First-principles data

When Pt5In in C2/m is calculated with r2SCAN+SOC, the mean density of states in a window of roughly ±0.2 eV centred on EF is 0.812 states/eV per atom.
We ran BEEF-vdW on Sr4Zn in I4/m and found that its calculated Eg is 0.0 eV.
When the (11-20) surface of trigonal Al3AsGaP3 in P3m1 (film thickness 5.8 Å) is calculated with HSE06, the average nearest-neighbor distance is 2.343 angstrom, the slab thickness between the outermost nuclei is 4.458 angstrom and the shortest interatomic contact is 2.300 angstrom.
When MnFe3Zn2Al2 in Fmmm is calculated with PBEsol, the total magnetic moment per atom is 1.1 μB per atom.
When the (100) surface of ZnAlNO in Pca21 (11.0 Å film) is calculated with PBEsol, the surface energy σ is 1.6 J m⁻².
We ran r2SCAN on Sc substituting for Fe (next to 8 Fe) in D03 Fe3Ga in Fm-3m (1 in 24) and found that its lattice parameter a is 5.844 angstrom, its average bond length at the dopant site (8 nearest neighbors) is 2.641 angstrom and its ΔV/V (per-atom volumes) is 2.554 %.
When orthorhombic Ga4NiRuY2 in Amm2 is calculated with HSE12s, the mean density of states in a window of roughly ±0.4 eV centred on EF is 0.506 states/eV per atom.
When a thin film exposing the (101) face of AsBaCaF (ca. 8 Å thick, in the ordered crystal's own setting, outermost Ca sites occupied by Pb) is calculated with HSE06, the electron affinity (EA) is 2.5 eV.